Computed values

NaCuZrTe3 (Pnma), (100) surface, 7.4 Å film by DFT (r2SCAN) -> surface energy 0.18 J m-2
tetragonal Mg2Ru2P(100) (P4/mbm), 12.0 Å thick by DFT-LDA (remark: doubtful: it includes the strain energy of another functional's geometry) -> surface energy 2.16 J m-2
rhombohedral Y5P4Sb(11-20) (R-3m), 6.0 Å thick by rev-vdW-DF2 (remark: doubtful: it includes the strain energy of another functional's geometry) -> surface energy 1.66 J m-2
Cs3AuGe4 (Pmmn), (100) surface, 17.8 Å film by hybrid DFT (HSE06) -> surface energy 0.26 J m-2
Ti2CoPd (P4/mmm), (110) surface, 7.9 Å film by MACE-MPA-0 (machine-learned potential) -> surface energy 1.75 J m-2
hexagonal VW2CN2(11-20) (P-6m2), 4.3 Å thick by MACE-MPA-0 (machine-learned potential) -> surface energy 2.34 J m-2
monoclinic Na4GaI5(100) (C2/m), 6.6 Å thick by DFT (r2SCAN) -> surface energy 0.32 J m-2
rhombohedral Mn2AuN(11-20) (R-3m), 7.2 Å thick by WC (remark: doubtful: it includes the strain energy of another functional's geometry) -> surface energy 2.02 J m-2
TiCo5 (Cmmm), (100) surface, 7.0 Å film by MACE-MPA-0 (machine-learned potential) -> surface energy 2.56 J m-2
hexagonal BaAgBi(11-20) (P6_3/mmc), 9.8 Å thick by PET-OMAD-S (machine-learned potential) -> surface energy 0.63 J m-2
FeAl5 (Pmma), (001) surface, 20.8 Å film by DFT (PBEsol) -> surface energy 1.43 J m-2
trigonal Cd3S2Te(11-20) (P3m1), 6.4 Å thick by vdW-DF-cx (remark: doubtful: it includes the strain energy of another functional's geometry) -> surface energy 0.45 J m-2
orthorhombic KAuSe(010) (Cmcm), 12.2 Å thick by DFT (r2SCAN) -> surface energy 0.24 J m-2
hexagonal IrNi5(10-10) (P-62m), 15.0 Å thick by DFT-LDA (remark: doubtful: it includes the strain energy of another functional's geometry) -> surface energy 2.99 J m-2
tetragonal Zr2Co2Au(100) (P4/mbm), 3.4 Å thick by DFT (PBEsol) -> surface energy 2.06 J m-2
monoclinic Rb3LuF6(010) (C2/m), 6.6 Å thick by PET-MAD-S 1.6 (machine-learned potential) -> surface energy 0.30 J m-2
CaSn2Te3 (Immm), (100) surface, 11.2 Å film by hybrid DFT (HSE06) (remark: doubtful) -> surface energy 0.38 J m-2
cubic MgIrAgIn(110) (F-43m), 9.1 Å thick by r²SCAN+SOC (remark: doubtful: it includes the strain energy of another functional's geometry) -> surface energy 1.07 J m-2
Pd4Sn (Fdd2), (100) surface, 7.2 Å film by DFT (PBEsol) (remark: doubtful: the cells may differ in a second way, such as a distortion that only some of them made, so their differences needn't come from the stated change) -> surface energy 1.19 J m-2
monoclinic TaNb2W8(110) (C2/m), 9.3 Å thick by SOGGA (remark: doubtful: it includes the strain energy of another functional's geometry) -> surface energy 4.18 J m-2
cubic Fr2PdH6(110) (Fm-3m), 12.8 Å thick by PET-MAD-S 1.6 (machine-learned potential) -> surface energy 0.16 J m-2
BaSi (Pnma), (010) surface, 6.1 Å film by DFT (r2SCAN) (remark: doubtful: it includes the strain energy of another functional's geometry) -> surface energy 0.58 J m-2
tetragonal Sn4SbAs2(101) (I-42m), 10.5 Å thick by hybrid DFT (HSE06) (remark: doubtful: it includes the strain energy of another functional's geometry) -> surface energy 0.44 J m-2
trigonal Hf2VC3(10-10) (P-3m1), 8.2 Å thick by DFT (r2SCAN) -> surface energy 3.14 J m-2